1. C substituting for Si close to the interface of SiO2 with the polar 4H-SiC surfaces, depth 3.2 Å in 4H-SiC from interface 1, Si-face (0001) 4H-SiC/SiO2, 4-fold C-coordinated site: hybrid DFT (HSE06) (remark: one site in one model; this method missed its lab check) isotropic hyperfine constant a_iso for C-13 on the atom carrying the most spin, charge state -1 209.3 MHz
2. a C dangling bond (backed by three Si) near the interface of Al2O3 on 4H-SiC(0001), 1.0 Å into the 4H-SiC from interface 2, the C face, (000-1), of 4H-SiC against Al2O3: hybrid DFT (HSE06) (remark: one site in one model; this method missed its lab check) isotropic hyperfine constant a_iso for C-13 on the atom carrying the most spin, charge state 0 88.6 MHz